Computed values

Na$_{3}$Mn$_{3}$Si$_{2}$O$_{10}$ [Pm, no. 6]; r2SCAN+U; magnetisation with spins free to turn: 0.00 T; net moment per magnetic atom with spins free to turn: 0.00 μB